Computed values

formula & symmetry & system & functional & result \\
\hline
Hf$_{4}$CoPd & P4/mmm & - & r2SCAN & density of states within about 0.2 eV of the Fermi level 0.756 states/eV per atom; spin polarisation near the Fermi level 3.00 %; largest spin moment on one atom 1.353 μB \\
NiAs-type ScTe & P63/mmc & +2% biaxial strain in the (11-20) plane, other dimensions held & LDA & density of states within about 0.2 eV of the Fermi level 0.836 states/eV per atom; mean Fermi velocity 3.044 10⁵ m/s; energy relative to the unstrained cell 10.87 meV/atom; mean in-plane stress, positive in tension 3.417 GPa \\
La2NiSn3 & Pmm2 & - & r2SCAN & density of states within about 0.2 eV of the Fermi level 0.459 states/eV per atom; Drude plasma energy (mean over directions) 2.028 eV; resistivity times mean free path, ρλ (mean over directions) 42.63 10⁻¹⁶ Ω m² \\
La3AlO & Pm-3m & +2.25% shear strain between [110] and [001] & HISS & density of states within about 0.2 eV of the Fermi level 0.466 states/eV per atom; energy relative to the unstrained cell 1.534 meV/atom; shear stress 0.895 GPa \\
Ga2Se2Te & Immm & on the lattice of Sc2Se2Te & HISS & density of states within about 0.2 eV of the Fermi level 0.205 states/eV per atom \\
AgPt2Ga & I4/mmm & - & MS2 & density of states within about 0.2 eV of the Fermi level 0.262 states/eV per atom; mean Fermi velocity 9.637 10⁵ m/s \\
TaAgGa & P4/nmm & - & PBEsol & density of states within about 0.2 eV of the Fermi level 0.531 states/eV per atom; shear modulus (Hill average) 33.09 GPa; Young's modulus (Hill average) 91.69 GPa; elastic constant C11 169.8 GPa; elastic constant C12 132.7 GPa; elastic constant C13 106.1 GPa \\
La$_{2}$Y$_{2}$PSbBi$_{2}$ & P2/m & (100) biaxial strain, ε$_{∥}$ = +2.4%, ε$_{⊥}$ = 0 & MS-PBEl & density of states within about 0.2 eV of the Fermi level 0.138 states/eV per atom \\
La$_{2}$Ge$_{2}$Te & R$\bar{3}$m & - & LDA & density of states within about 0.2 eV of the Fermi level 0.369 states/eV per atom \\
ZrTe$_{2}$ (zirconium(IV) telluride) & R$\bar{3}$m & - & HSE06+D3(BJ) & density of states within about 0.2 eV of the Fermi level 0.205 states/eV per atom \\
Mg3Y & I4/mmm & - & r2SCAN & density of states within about 0.2 eV of the Fermi level 0.575 states/eV per atom \\
Sr$_{2}$OsGa & R3m & - & PBEsol & density of states within about 0.2 eV of the Fermi level 0.776 states/eV per atom; shear modulus (Hill average) 10.39 GPa; Young's modulus (Hill average) 27.71 GPa; elastic constant C11 86.38 GPa; elastic constant C12 47.42 GPa; elastic constant C13 8.48 GPa \\